Computed values

C6H4Br2O2S (Cc) / r2SCAN+rVV10 / nearest neighbours (C–H): 1.09 Å / nearest neighbours (C–O): 1.35 Å / nearest neighbours (C–C): 1.37 Å / nearest neighbours (C–S): 1.72 Å / nearest neighbours (C–Br): 1.87 Å
Ga2 La7 Ru2 (Imm2) / r2SCAN / nearest neighbours (La–Ru): 2.66 Å / nearest neighbours (La–Ga): 3.08 Å